Calculated properties

Au2Ba6Pb (space group Immm, no. 71) / r2SCAN / calculated VBM–CBM gap: 0.00 eV
CaCl6Cr (space group R3, no. 146) / r2SCAN+rVV10 / net magnetization: 0.25 μB/atom
Li4EuYbO4 (space group P-3m1) / r2SCAN / site magnetic moment (max.): 6.69 Bohr magnetons / magnetisation μ0M: 0.77 T / magnitude of the spin polarization at the Fermi level: 76 % / ferromagnetic stabilization energy relative to the lowest competing magnetic order: 9 meV per magnetic atom
NiO4RbSn (space group C2/m, no. 12) / r2SCAN / E_f: -1.55 eV per atom